Calculated properties

Crystal  System  Functional  Wiberg bond order from Mn to the ligand's carboxyl O  Lowest Wiberg bond order from Mn to water  Highest Wiberg bond order from Mn to water
aqueous [Mn(C2O4)(H2O)4]⁺  octahedral, quintet, ligand bound by 2 carboxyl O; ligand, in any protonation state: oxalate  ωB97M-V/SMD//B3LYP-D4 with no outer waters  0.50  0.16  0.28